First-principles data

One HCl molecule in low-density amorphous SiO2 (closest guest–host pair H···O at 1.83 Å, in one cell's bottleneck, bounded by a ring of 8 Si plus 8 O and centred 2.35 Å from the nearest atom of the glass without the guest) was studied in r2SCAN on r2SCAN+rVV10 geometries (remark: not checked against measurements; the glass is a bond-switching model; the top is approximate, as no saddle converged), where its barrier to permeation (highest point of the easiest path through the glass, relative to the free gas) equals 0.93 eV and its barrier to diffusion (highest point of the easiest path through the glass, relative to the lowest site) equals 1.16 eV.
An iron-on-silicon substitution in beta-Si3N4 (charge 0, spin 2, about Cs symmetry, nucleus: Fe with 4 N at 1.81 to 1.86 Å, part of the defect and with the most spin) was studied in DD-PBE0 on HSE06 geometries (remark: transition-metal guests' couplings missed their lab check; the ground state is unsure; the orbital term is left out, and may be large), where its isotropic ⁵⁷Fe hyperfine coupling a equals -14.2 MHz and its axial ⁵⁷Fe hyperfine coupling b (A∥ = a + 2b) equals -3.62 MHz.